Simulation summary

## Fe4Co3Pd (space group P4/mmm), P4/mmm order with 33% unlike pairs
GGA-PBEsol results
magnetic moment per atom: 2.1 μB per atom

## CoFeInMn (space group F-43m)
r²SCAN results
magnetic moment per atom: 1.7 μB per atom

## cesium manganese iodide (space group P6_3/mmc)
PBE+U results
magnetic moment per atom: 0.0 μB per atom

## manganese phosphorus trisulfide, atomically thin sheet
r²SCAN results
magnetic moment per atom: 0.8 μB per atom

## FeI3O9 (space group P6_3)
GGA-PBE results
remark: not the ground state
magnetic moment per atom: 0.4 μB per atom

## manganese fluorosilicate (space group P4/mmm), in the MgSiF6 lattice
DFT-LDA results
magnetic moment per atom: 0.6 μB per atom

## Mn2RuCoGe2 (space group P-6m2)
DFT-LDA results
magnetic moment per atom: 0.9 μB per atom

## S4SbV (space group P-6m2), in the SbVSe4 lattice
PBE+D3(BJ) results
magnetic moment per atom: 0.2 μB per atom